## La₂Sc (space group C2/m)
r2SCAN results
stiffness coefficient c44: 28.9 GPa
stiffness coefficient c55: 21.0 GPa
stiffness coefficient c66: 21.4 GPa
stiffness coefficient c15: -5.1 GPa
stiffness coefficient c25: -6.0 GPa
stiffness coefficient c35: 10.0 GPa

## cubic calcium metasilicate perovskite (space group Pm-3m)
HSE06 results
theoretical Eg^dir: 6.93 eV
theoretical Eg^SOC: 5.84 eV